Simulation summary

Al2ZnFe (P4/mmm, No. 123) by r²SCAN => Re εr at 633 nm wavelength 0.22, imaginary dielectric function ε2(633 nm) 26
In2NiLa (Cmcm, No. 63) by r²SCAN => Re εr at 633 nm wavelength -0.53, imaginary dielectric function ε2(633 nm) 20
CaYCuZn (F-43m) by r²SCAN => Re εr at 633 nm wavelength -2.4, imaginary dielectric function ε2(633 nm) 5.2
AlIn2Mg9 (P4/mmm, No. 123) by r²SCAN => Re εr at 633 nm wavelength -27, imaginary dielectric function ε2(633 nm) 17
YCeS2F2 (P4mm, No. 99) by r²SCAN => Re εr at 633 nm wavelength 6.3, imaginary dielectric function ε2(633 nm) 0.18
Ir3La2Si5 (Ibam, No. 72) by r²SCAN => Re εr at 633 nm wavelength 4.5, imaginary dielectric function ε2(633 nm) 13
In2Li3 (R-3m, No. 166) by r²SCAN => Re εr at 633 nm wavelength 5.9, imaginary dielectric function ε2(633 nm) 17
Zn2AuZr3 (P4/mmm, No. 123) by r²SCAN => Re εr at 633 nm wavelength -2.6, imaginary dielectric function ε2(633 nm) 24
AlPt6Ge (P4/mmm, No. 123) by r²SCAN => Re εr at 633 nm wavelength 12, imaginary dielectric function ε2(633 nm) 41
Zn3CuPt4La2 (P-4m2, No. 115) by r²SCAN => Re εr at 633 nm wavelength -5.1, imaginary dielectric function ε2(633 nm) 15
BaCaAu2In (I-4m2) by r²SCAN => Re εr at 633 nm wavelength -9.0, imaginary dielectric function ε2(633 nm) 14
CuMgSc (P-62m, No. 189) by r²SCAN => Re εr at 633 nm wavelength -11, imaginary dielectric function ε2(633 nm) 13
In6Pd (P4/mmm, No. 123) by r²SCAN => Re εr at 633 nm wavelength -33, imaginary dielectric function ε2(633 nm) 16
AlV7 (Cmmm, No. 65) by r²SCAN => Re εr at 633 nm wavelength -1.5, imaginary dielectric function ε2(633 nm) 22
PbSc4C2S (P-6m2, No. 187) by r²SCAN => Re εr at 633 nm wavelength 6.6, imaginary dielectric function ε2(633 nm) 15
Ce3Ni2B2N3 (I4/mmm) by r²SCAN => Re εr at 633 nm wavelength 3.1, imaginary dielectric function ε2(633 nm) 11
Zn2InGa4 (Immm) by r²SCAN => Re εr at 633 nm wavelength -47, imaginary dielectric function ε2(633 nm) 29
ZnIrBa2 (Amm2, No. 38) by r²SCAN => Re εr at 633 nm wavelength 1.7, imaginary dielectric function ε2(633 nm) 17
ZnAg4Mg2 (Cmmm, No. 65) by r²SCAN => Re εr at 633 nm wavelength -16, imaginary dielectric function ε2(633 nm) 7.0
Ga3Cu2Ca (P6/mmm, No. 191) by r²SCAN => Re εr at 633 nm wavelength -14, imaginary dielectric function ε2(633 nm) 15
VFe4Au (F-43m) by r²SCAN => Re εr at 633 nm wavelength 0.46, imaginary dielectric function ε2(633 nm) 22
CuPdMg2Ge2 (Ibam, No. 72) by r²SCAN => Re εr at 633 nm wavelength -8.0, imaginary dielectric function ε2(633 nm) 7.6
FeHC5O4 (C2/m, No. 12) by r²SCAN => Re εr at 633 nm wavelength 4.1, imaginary dielectric function ε2(633 nm) 0.46
Pd3BaAs2 (C2/m, No. 12) by r²SCAN => Re εr at 633 nm wavelength -2.9, imaginary dielectric function ε2(633 nm) 11
Ni5PtZn6 (Cmmm) by r²SCAN => Re εr at 633 nm wavelength -7.0, imaginary dielectric function ε2(633 nm) 16
Ni2ScLaSi2 (P-3m1, No. 164) by r²SCAN => Re εr at 633 nm wavelength 2.7, imaginary dielectric function ε2(633 nm) 14
AlGa10ZnHf4 (P4mm, No. 99) by r²SCAN => Re εr at 633 nm wavelength 8.5, imaginary dielectric function ε2(633 nm) 35
In3Rh4Ca (P4/mmm, No. 123) by r²SCAN => Re εr at 633 nm wavelength -0.81, imaginary dielectric function ε2(633 nm) 20
Zn5Ag2 (R-3m, No. 166) by r²SCAN => Re εr at 633 nm wavelength -20, imaginary dielectric function ε2(633 nm) 23
ZrAsTe (Immm, No. 71) by r²SCAN => Re εr at 633 nm wavelength 7.6, imaginary dielectric function ε2(633 nm) 13
Ni2ScCaP2 (P-3m1, No. 164) by r²SCAN => Re εr at 633 nm wavelength 3.2, imaginary dielectric function ε2(633 nm) 8.9
NiGe4 (P4/mmm, No. 123) by r2SCAN+rVV10 => Re εr at 633 nm wavelength -8.8, imaginary dielectric function ε2(633 nm) 28